Simulation summary

Crystal & Symmetry & System & Method & Remark & Result \\
\hline
CdHg2S3 & Cmc21 & - & PBEsol & - & ΔH$_{f}$ -0.32 eV per atom \\
tetragonal TaNb$_{2}$Ge$_{2}$ & P4/mbm, no. 127 & In$_{\mathrm{Ge}}$, 1 out of 12 & HSE06 & - & DOS near E$_{F}$ (about ±0.4 eV) 0.409 states/eV per atom \\
monoclinic aluminum antimonide(0 1 0) surface & Cm, no. 8 & slab thickness = 8.0 Å & PET-MAD-S 1.6 (machine-learned potential) & - & surface energy γ 0.11 J/m² \\
hexagonal Ni$_{3}$GaTe$_{2}$ & P6$_{3}$/mmc, no. 194 & two-dimensional structure, number of layers: 4 & v2-sregTM & - & workfunction 4.36 eV \\
Hf4AuSnN2 & P-6m2 & - & SevenNet-l3i5 (machine-learned potential) & - & ΔH$_{f}$ -1.10 eV per atom \\
tetragonal YAuBi$_{2}$ & P4/mmm, no. 123 & neutral V$_{\mathrm{Y}}$, relative to the pure elements, supercell of 32 atoms & LDA & doubtful: it includes the strain energy of another functional's geometry & formation enthalpy 2.36 eV \\
monoclinic Y$_{6}$CSe$_{3}$S$_{2}$(1 0 0) surface & C2/m, no. 12 & slab thickness = 9.5 Å & LDA & - & DOS near E$_{F}$ (about ±0.2 eV) 0.502 states/eV per atom \\
hexagonal ScAuGa & P6$_{3}$/mmc, no. 194 & neutral Au$_{\mathrm{Ga}}$, relative to the pure elements, supercell of 36 atoms & BEEF-vdW & doubtful: it includes the strain energy of another functional's geometry & formation enthalpy 0.31 eV \\
Na2CdSiSe4 & I-4 & (100) surface, 6.7 Å film & PBEsol & - & EA 3.54 eV \\
PbCO2Cl & C2/m & Te substituting for Cl, 1 in 8 & PBEsol & - & energy of substitution 3.01 eV \\
tetragonal Ti$_{4}$CoZn$_{3}$ & P4/mmm, no. 123 & neutral V$_{\mathrm{Co}}$, supercell of 32 atoms & r²SCAN & doubtful: a missing or small moment may come from starting with too little spin, or none & DOS near E$_{F}$ (about ±0.4 eV) 0.846 states/eV per atom \\
perovskite YGaO3 & Pnma & (100) surface, 5.5 Å film & r2SCAN+D3(BJ)-ATM & - & EA 2.75 eV \\
Mg5Rh6Cu & Immm & (001) surface, 19.4 Å film & HSE12 & - & theoretical band gap E$_{g}$ 0.00 eV \\
monoclinic CsK$_{2}$InF$_{4}$ & Cm, no. 8 & - & HSE06 & - & theoretical band gap E$_{g}$ 3.98 eV \\
trigonal Zr$_{6}$RhAs$_{2}$ & P31m, no. 157 & neutral N$_{\mathrm{i}}$, relative to the pure elements, supercell of 27 atoms & PET-OMat-S (machine-learned potential) & doubtful & formation enthalpy -1.56 eV \\
trigonal Ti$_{3}$CrAl$_{2}$C$_{2}$ & P3m1, no. 156 & vanadium replacing Ti (site 3 of 3), 1 out of 12 & MACE-MPA-0 (machine-learned potential) & - & energy of substitution 0.49 eV \\